At the r²SCAN molecular dynamics level, the recoil ejection of HfF from the surface of (001) face of monoclinic HfO₂, reconstructed while bare and then modified by replacing O with 2 F at 0.9 per nm² (HfF (bridging ligands included) given a 23.85 eV kick normal to and out of the surface, 6 Hf-O and 1 F-Hf bonds to the surface, Hf lying 1.42 Å below the top atom, 1.06 nm² lateral cell, 0 K, one MD run, desorbing fragment = kicked atoms with retained ligands, minus any fragments that broke loose) shows a kinetic energy of the departing fragment along the normal (at 100.01 fs) of 5.83 eV, a kinetic energy of the departing fragment along the normal (at 122.41 fs) of 4.09 eV, a kinetic energy of the departing fragment along the normal (at 149.62 fs) of 3.34 eV, a kinetic energy of the departing fragment along the normal (at 179.3 fs) of 2.40 eV, a kinetic energy of the departing fragment along the normal (at 211.15 fs) of 1.87 eV and a kinetic energy of the departing fragment along the normal (at 259.93 fs) of 0.96 eV.
At the r²SCAN+rVV10//rev-vdW-DF2 level, SiH₃SiH₂ adsorbed on Ir(111) precovered with 1.9 hfac per nm² (1.61 nm² cell, hfac: hexafluoroacetylacetonate) (remark: the same calculation in rev-vdW-DF2 missed its lab check on clean surfaces; an adsorbed state may be short-lived; only a state on top of the layer, and a chemisorbed one may have been missed) shows a formation energy (against SiH4(g) and H2(g)) of 1.48 eV.